Simulation summary

Q: What does Boltzmann equation in PET-OMat, on a structure that the potential relaxed and DFT didn't give for cubic NiMg7O8 (#225) (temperature: 300, grain: 20)?
A: The 4-phonon scattering normalised by total scattering for heat-transporting modes at room temperature (phonon Boltzmann equation, MLFF) is 6.4 %, the thermal-conductivity-weighted median phonon mean free path at room temperature from the BTE with a machine-learning interatomic potential is 47.7 nm, the MLIP lattice thermal conductivity in the a direction at room temperature from the phonon BTE is 21.79 W/m·K, the b-axis lattice thermal conductivity at room temperature (machine-learned interatomic potential, phonon BTE) is 21.79 W/m·K, the c-axis lattice thermal conductivity at room temperature from the Boltzmann transport equation with a machine-learned potential is 21.79 W/m·K and the orientationally averaged lattice thermal conductivity κ_lat with grain-boundary scattering (d = 20 nm, T = 300 K, ML potential, BTE) is 8.76 W/m·K.

Q: What does Boltzmann equation in PET-MAD, on a structure that the potential relaxed and DFT didn't give for rhombohedral RhCo3Mg6Cu13Sb3O26 (#146) (temperature: 300, grain: 50)?
A: The 4-phonon scattering normalised by total scattering for heat-transporting modes at room temperature (phonon Boltzmann equation, MLFF) is 10.7 %, the thermal-conductivity-weighted median phonon mean free path at room temperature from the BTE with a machine-learning interatomic potential is 145.0 nm, the MLIP lattice thermal conductivity in the a direction at room temperature from the phonon BTE is 9.53 W/m·K, the b-axis lattice thermal conductivity at room temperature (machine-learned interatomic potential, phonon BTE) is 9.53 W/m·K, the c-axis lattice thermal conductivity at room temperature from the Boltzmann transport equation with a machine-learned potential is 15.01 W/m·K and the orientationally averaged lattice thermal conductivity κ_lat with grain-boundary scattering (d = 50 nm, T = 300 K, ML potential, BTE) is 4.17 W/m·K.